DFT results

formula; space group; case; theory; remark; result
the aqueous cleavage of the Ge-Ge bond of Ge(GeH3)2(OH)-GeH3 (a cluster model of germanium) by water; -; 3 further explicit waters, in pure water, direct path with no adduct; r2SCAN-D4/SMD//B3LYP-D4; "this method missed its lab check; no saddle was found, so a constrained structure stands in for it"; G(TS1) − G(separated reactants) for Ge-O formation and Ge-Ge cleavage at 25 °C 141.9 kJ/mol
amorphous InGaZnO4 quenched at 3 K/ps; -; "In atom (bonded to 6 O; 3.38 Å from the defect) at interstitial H (charge -1; as H on metal; nearest metals Zn at 1.8 Å, In at 1.9 Å, Zn at 2.5 Å, In at 3.4 Å and Zn at 3.5 Å)"; r2SCAN meta-GGA; "not checked against measurements; a learned potential made the glass; usually not the lowest form at this charge; includes a lasting rearrangement of the glass; without the cell's charged background, about 0.2 eV higher per unit of positive charge; with the core hole its sign may differ"; "In 1s BE shift (initial state only) vs. mean In BE of the defect-free film 0.08 eV; change in the atom's initial-state In 1s binding energy on introducing the defect -0.08 eV"
reaction SiN* → N* + Si* on Si-terminated NbSi2(10-12); -; -; harmonic transition-state theory on r2SCAN+rVV10//rev-vdW-DF2; "the same calculation in rev-vdW-DF2 missed its lab check on barriers; the surface itself rearranges"; log10 kb (s⁻¹ per site, unit coverages) at 300 °C 7.1
loss of one Br atom from adsorbed SiBr2 to the surface, forming SiBr* and Br*, on Si-terminated Mo3Si(110); -; -; rev-vdW-DF2; -; "r(Br···Si) of the scissile bond in the transition structure 2.94 Å; magnitude of the TS imaginary frequency with the slab atoms held fixed 137 1/cm; total net Bader charge of the adsorbed species in the TS geometry -0.49 e; zero-point energy correction to the forward activation energy -0.02 eV"
aluminium; Fm-3m; substitutional-interstitial Mo-O pair (Mo on the Al site), supercell of 108 sites, d_pair = 2.19 Å, no host neighbors in common, CN(O–Al) = 3; RPBE on rescaled r2SCAN geometries; "not checked against measurements; takes r2SCAN's k-mesh correction, which is too large for this functional"; binding energy (positive for attraction) -0.615 eV
tetragonal strontium titanium oxide; I4/mcm; Cu_Ti, charge -1, spin 1, about C1 symmetry, nucleus: O with 2 Ti at 1.97 Å and 2 Sr at 2.67 to 2.73 Å, 5.84 Å from the atom with the most spin; HSE06 hybrid DFT; some of the distortion may be the host's own; "¹⁷O principal hyperfine coupling constant (smallest in magnitude) -1.42 MHz; ¹⁷O A-tensor eigenvalue of intermediate magnitude -1.44 MHz; largest-magnitude principal value of the ¹⁷O hyperfine tensor -3.55 MHz; core-polarisation term of the isotropic ¹⁷O HFCC 0.54 MHz"
interstitial H near the interface of SiO2 on Si(001) under 1.5% biaxial tension; -; 8.2 Å on the Si side of interface 1, coordinated by 2 Si at charge +1 and by 1 Si at charge -1; HSE06 hybrid DFT; "one site in one model; a metastable level; this method missed its lab check; includes rebonding"; "defect level for the vertical transition from charge -1 to 0, measured from the silicon valence band edge 0.24 eV; E_relax after vertical transition (-1 → 0) 0.43 eV; total mass-weighted displacement, 0/-1 4.9 amu^½ Å"
non-crystalline HfO2 carrying 6.7 OH per nm² of surface; -; "Cl atom (bonded to Si; accepting an H bond from O; one of 3 alike) of intact adsorbed SiCl4, adsorbate coverage of 0.84 per nm²"; PBEsol ΔSCF on r2SCAN+rVV10 geometries; "not checked against measurements; one small patch, and a learned potential made the glass; at best metastable, as a reacted form is lower"; Cl 2p3/2 core-level shift (CLS) from the line of Cl bound to Si in gas-phase SiCl4 -3.75 eV
gaseous Hf(O)H2; -; name: dihydridooxohafnium; CCSD(T)//ωB97X-D3(BJ); not checked against measurements; "vertical ionization energy 10.35 eV; adiabatic ionization energy (rearranged cation) 7.46 eV; VEA 1.40 eV; electron affinity (adiabatic) 1.49 eV; vertical electron detachment energy of the anion 1.55 eV"
one hydrogen atom incorporated on the aluminum sublattice of NiAl at 2.1 Å below the Al/Ni-terminated (110) face; -; H sits at the side of the vacancy, whose formation is included; r2SCAN+rVV10 on rescaled rev-vdW-DF2 geometries; the same calculation in rev-vdW-DF2 missed its lab check on pure metals; "substitution energy (H taken from gaseous ½ H2, Al returned to solid Al) 2.70 eV; segregation energy relative to the equivalent site 4.2 Å below the surface (negative if this site is favored) -0.10 eV"
Sn adsorbed on free-standing single-layer h-BN; -; -; r2SCAN+rVV10 + SOC; such values missed their lab check; "transition level ε(2+/1+) measured from the VBM -1.78 eV; defect level ε(+2/+1) with respect to the vacuum level -7.82 eV; transition level ε(1+/0) measured from the VBM 0.78 eV; defect level ε(+1/0) with respect to the vacuum level -5.27 eV; transition level ε(0/1-) measured from the VBM 4.30 eV; defect level ε(0/-1) with respect to the vacuum level -1.74 eV"
[InF6]³⁻ trianion in the aqueous phase; -; singlet octahedral complex; B3LYP-D4/C-PCM with no outer waters; -; maximum harmonic frequency ω_max 437 1/cm
molybdenum; Im-3m; step along the [01-1] direction, of the type produced by an offcut toward (111), on the (211)-oriented surface, no reconstruction, monolayer-high; RPBE on rescaled PBEsol geometries; "the same calculation in r2SCAN+rVV10 missed its lab check; not converged with the slab's thickness or the k-mesh; depends on the convention for the terraces' area, here their perpendicular projection; not resolved from 1"; step energy per unit length normalized to that of the step along [-111] 1.04
the gas-phase dissociative ionization e⁻ + SnCl2I2 → SnCl2I⁺ + I + 2 e⁻; -; -; CCSD(T)//ωB97X-D3(BJ); not checked against measurements; 0 K thermochemical limit for the reaction 10.60 eV
clean Ru(0001); -; "reaction RuO4 → RuO3* + O* at a full inhibitor layer of isopropanol (bound by iPrOH → C3H7O* + ½ H2; 3.8 per nm²), simulation cell cross-section 1.57 nm²"; rev-vdW-DF2//r2SCAN+rVV10; "not checked against measurements; the inhibitors move aside, over an unknown barrier"; energy of the adsorbed products relative to the separated reactants -4.89 eV
the Y adatom on Al-terminated D019 Al3Y(10-11); -; ideal cut, lowest-energy termination; r2SCAN + transition-state theory with r2SCAN vibrations; "this method missed its lab check on pure metals' adatoms; its lowest form is Y on Al's site plus Al adatom; a lower path may exist; uses lower magnetic states in which it wasn't relaxed; this ideal face wouldn't be stable in equilibrium"; "log10 D of the defect itself, not weighted by its concentration, in cm²/s at 300 °C across [010] -13.7; log10(δD_s / cm³ s⁻¹) at 100 °C across [010], stoichiometric crystal -46.5; log10(δD_s / cm³ s⁻¹) at 300 °C across [010], stoichiometric crystal -33.1; log10(δD_s / cm³ s⁻¹) at 400 °C across [010], stoichiometric crystal -29.4"